Computed values

1. adsorbed Al(C2H5)2I on Al-terminated θ-CuAl2(001): r2SCAN+rVV10//rev-vdW-DF2 (remark: the same calculation in rev-vdW-DF2 missed its lab check) adsorption energy E_ads (negative = bound) -1.65 eV, formation energy referenced to solid Al and gas-phase CH4, HI and H2 0.45 eV
2. amorphous InGaZnO4 of low density (5.53 g/cm³), O atom (bonded to 2 In and 1 Ga; 2.76 Å from the defect) at an O vacancy holding one H (charge +1; as H on metal; the missing O was bonded to 3 In and 1 Ga; nearest metals Ga at 1.9 Å, In at 2.5 Å, In at 2.5 Å, In at 2.6 Å and Ga at 3.3 Å): HSE06 on r2SCAN geometries (remark: such values missed their lab check; a learned potential made the glass) ¹⁷O NMR quadrupolar coupling parameter C_Q 6.93 MHz
3. GaN, sodium on the gallium site, charge +1, spin 3/2, about C3v symmetry, nucleus: Ga with 4 N at 1.91 to 1.96 Å, 3.35 Å from the atom with the most spin, mean of 3 alike: r2SCAN on HSE06 geometries (remark: the isotropic part lacks core polarization; in a test radical the isotropic part was over 25% off the all-electron value) A_iso(⁶⁹Ga) -18.8 MHz, b(⁶⁹Ga) (axial hf term, A∥ = a + 2b) 0.45 MHz
4. monoclinic HfO2 (space group P21/c), W on Hf's site, net spin 2 μB at charge -2 and 1 μB at charge -3, in a metastable form at charge -2: HISS (remark: one charge is never the lowest (negative U); the same atoms are lower as another defect; one vibration describes it poorly; from an extrapolated curve; such values missed their lab check) SHR in charge state -3, from the geometry of charge state -2 95
5. gas-phase reaction Pb(OEt)4 → Pb(OH)(OEt)3 + C2H4: transition-state theory on r2SCAN-D4//ωB97M-V (remark: not checked against measurements) lg(k∞/s⁻¹) at T = 200 °C -9.4, lg(k∞/s⁻¹) at T = 300 °C -5.3, lg(k∞/s⁻¹) at T = 400 °C -2.4
6. the second transition state in the aqueous cleavage of the Si-N bond of SiH3-NHSiH3 (a cluster model of hydrogen-rich nitride or polysilazane) by HF, 3 further explicit waters, etchant at 1 mol/L, associative path; at this point: Si-N breaks: B3LYP-D4/C-PCM interatomic distance r(Si-N) for the bond to the departing group 2.900 angstrom, imaginary-mode frequency νi (magnitude) 132 cm⁻¹
7. Hf0.5Zr0.5O2 (polar orthorhombic, No. 29) doped with Y and Nb on 12.5% and 12.5% of the cation sites respectively, zero stress, single Hf12Zr12Y4Nb4O64 SQS cell, homogeneous polarization switching with polar and spacer layers interchanged: r²SCAN (remark: not checked against measurements; another path to the same state is lower) ferroelectric switching barrier 45.1 meV per formula unit
8. (Pb + Ta)-doped rutile TiO2 (8-f.u. cell, Ti sites substituted with 1 Pb and 2 Ta), lowest-energy configuration found, relaxed to zero stress, space group Cm: r2SCAN+rVV10 (remark: not checked against measurements) ECoN(Ti) 4.8, largest Ti displacement magnitude u_max from ideal positions 0.54 angstrom, average Pb–ligand bond length 2.397 angstrom, shortest Pb–ligand distance 2.368 angstrom, ECoN(Pb) 6, largest Pb displacement magnitude u_max from ideal positions 0.04 angstrom
9. Ir6Sn5B2 (space group P-62m), r2SCAN structure: PBEsol average carrier speed at the Fermi level 5.67 ×10⁵ m/s
10. N vacancy near the Si3N4/Al0.25Ga0.75N interface, polar faces of Al0.25Ga0.75N, amorphous Si3N4 on Al0.25Ga0.75N(000-1) (N face), interface no. 2, 1.4 Å from the interface into the Si3N4, site with 3 Si nearest neighbours: TASK (remark: one site in one model; a metastable level in HSE06; the same calculation in HSE06 missed its lab check) +1/0 trap level above the Al0.25Ga0.75N valence band edge 3.16 eV
11. W/TiN/W trilayer of bcc W(110) and N-terminated rock-salt TiN(111), 3 atomic planes thick, listed bottom to top, 10:9:10 surface-cell match, strain ≤ 1.3%, close-packed rows parallel: r²SCAN (remark: this method missed its lab check; an idealized interface) work of adhesion between the TiN and the upper W 3.97 J m⁻²
12. wurtzite Al0.67Sc0.33N with Zn on 6.25% of the cation sites and compensating vacancies on 2.08% of the N sites, cell and ions relaxed to zero stress, single Al29Sc16Zn3N47 SQS cell: r2SCAN+rVV10 ECN of Al 3.9, mean bond distance of Al to its bonded neighbours 1.903 angstrom, ECN of Sc 3.9, mean bond distance of Sc to its bonded neighbours 2.074 angstrom, ECN of Zn 3.4, mean bond distance of Zn to its bonded neighbours 1.998 angstrom
13. tetragonal (P42/nmc) Hf0.5Zr0.5O2 with Si on 6.25% of the cation sites, clamped to the polar phase's (001) plane at +2% biaxial strain, in its own lowest orientation, one quasi-random Hf15Zr15Si2O64 cell: r2SCAN+rVV10 (remark: the tetragonal cell is distorted, and is tetragonal only on average) volume per cation 34.40 Å³, mean of the two in-plane normal stresses (positive in tension) 6.2 GPa
14. Mo(C6H6)2 on Mo(110): rev-vdW-DF2 shortest adsorbate-to-substrate C–Mo bond distance 2.27 angstrom, maximum Mo–C bond distance in the adsorbate 2.50 angstrom, maximum C–C bond distance in the adsorbate 1.49 angstrom
15. P-doped amorphous SiO2 (PSG) with eight Si atoms for every P atom (simulation cell Si32P4O74), one He atom, diffusion bottleneck of a single cell, in an Si9P1O10 ring, centered 2.14 Å from the closest atom of the guest-free glass, closest contact d(He–O) = 2.33 Å: r2SCAN on r2SCAN+rVV10 geometries (remark: not checked against measurements; the glass is a bond-switching model) permeation energy barrier ΔE_perm (top of the easiest pathway through the glass, with the free gas as zero) 0.24 eV, energy barrier for diffusion along the easiest path through the glass (highest point minus lowest-energy site) 0.24 eV
16. cerium-doped ZrO2, monoclinic P21/c polymorph, 6.25% cation-site doping, in-plane lattice fixed to the polar phase's (001) plane at -3% biaxial strain, most stable orientation of this phase, one Zr30Ce2O64 special quasirandom structure: PBEsol (remark: not checked against measurements; the monoclinic phase is strongly distorted) calculated band gap Eg (counting any defect levels) 2.50 eV
17. Ru(10-11) with an adlayer of C atoms, 0.93 nm² of surface per periodic cell: rev-vdW-DF2 (remark: the surface itself rearranges) E_f per adsorbate at 11.9 nm⁻² (average, referenced to CH4(g) and H2(g)) 1.61 eV, E_f per adsorbate at 13.0 nm⁻² (average, referenced to CH4(g) and H2(g)) 1.65 eV, E_f per adsorbate at 15.1 nm⁻² (average, referenced to CH4(g) and H2(g)) 1.76 eV
18. organosilicate glass (SiCOH) with CH3/Si = 1 (Si22C22O33H66 model), one CO molecule, bottleneck geometry for a single cell: centre to nearest atom of the empty glass 1.76 Å, shortest guest–glass separation O···H 2.34 Å: r2SCAN on r2SCAN+rVV10 geometries (remark: not checked against measurements; the glass is a bond-switching model) permeation energy barrier ΔE_perm (top of the easiest pathway through the glass, with the free gas as zero) 0.37 eV, energy barrier for diffusion along the easiest path through the glass (highest point minus lowest-energy site) 0.42 eV
19. N dopant on the O site at the 180° (100) domain wall in orthorhombic Pca2_1 ZrO2, DW type: tetragonal pattern conserved with no polar-layer offset, charge: -1, defect position in nonpolar parent cell: (0.25, 0.75, 0.25), site: 3-fold O, DW area per defect: 51 Å², DW motion: O stays in its cation tetrahedron: LDA on r2SCAN+rVV10 geometries (remark: not checked against measurements; the fixed cell favours places midway through a step; depends on the cell's width; uncorrected for its images' field, which can attract the wall) Ea for the wall step through the defect, easier direction 0.066 eV, energy barrier for the domain wall to step through the defect in the harder direction 0.218 eV, highest overall energy barrier for domain-wall motion past the defect in the easier direction 0.306 eV, ΔE_barrier for the DW to pass the defect, overall, harder direction 0.326 eV
20. Ge(100)-(2×1) surface made up of H–Ge–Ge–OH dimers with all OH groups on one side of the row, band of the Ge-O stretch of OH bonded to Ge (one mode per cell) at the reacting site after the step O-H* + Hf(NEtMe)4 → O-Hf(NEtMe)3* + HNEtMe, cell covering 1.3 square nanometres: r2SCAN+rVV10 (remark: the product may have lower forms) harmonic vibrational frequency 665 cm⁻¹, harmonic wavenumber after deuteration (H → D) 656 cm⁻¹
21. amorphous InGaZnO_x (In/Ga/Zn molar ratio 2/2/1), In atom (neighbours O at 2.13, 2.14, 2.16, 2.22 and 2.25 Å; H at 1.87 Å; nearest metal Ga at 3.07 Å; 1.87 Å from the defect) at interstitial H (charge -1; as H on metal; nearest metals In at 1.9 Å, In at 2.0 Å, In at 2.8 Å, In at 3.1 Å and In at 3.4 Å): r²SCAN (remark: not checked against measurements; a learned potential made the glass; usually not the lowest form at this charge; without the cell's charged background, about 0.2 eV higher per unit of positive charge; with the core hole its sign may differ) initial-state indium 1s core-electron binding energy minus its mean value in the film without defects -0.42 eV, In 1s BE shift (initial state only, same atom, defective minus pristine) -0.08 eV
22. interstitial F at the Σ9 (221)[1-10] symmetric tilt grain boundary in CsCl-type RuAl, one solute atom per 0.80 nm²: RPBE (remark: not checked against measurements) Rice-Wang change in work of separation per solute atom, solute left in its as-cleaved position (negative if embrittling) -2.34 eV
23. Cl⁻ production by DEA to gas-phase HfF2Cl2 with HfF2Cl as the neutral fragment: r2SCAN-D4//ωB97X-D3(BJ) (remark: not checked against measurements) thermochemical onset at 0 K 1.72 eV
24. zinc-blende BP (space group F-43m, no. 216), silicon in an interstitial position, in the q = +2 charge state: HSE06 (remark: from a small supercell, whose images affect the defect strongly) silicon–boron distance for the 4 closest boron neighbors 2.01 angstrom, silicon–phosphorus distance for the 6 closest phosphorus neighbors 2.40 angstrom